DFT results

(10-14) MnCl2, top Mn atom (originally bonded to 5 Cl) carrying 1 acnac (the surface has 1 Cl fewer; acnac = 4-iminopent-2-en-2-olate), 1.58 nm² cell
functional: r²SCAN+rVV10
Bader partial charge on the manganese atom: 1.46 e
total net charge on the ligands (Bader): -0.68 e
Δz of the Mn atom (positive outward): 0.42 Å
minimum Mn-surface bond length: 2.50 Å
Nb(Mn–surface), remaining: 4

rutile GeO2, Mn_{i} center
functional: r²SCAN
remark: this charge state isn't settled
net atomic charge of Mn from Bader analysis, defect charge state +2: 1.46 e

rhombohedral Bi2Se3, Mn_{i} center
functional: r²SCAN+rVV10
net atomic charge of Mn from Bader analysis, defect charge state +2: 1.18 e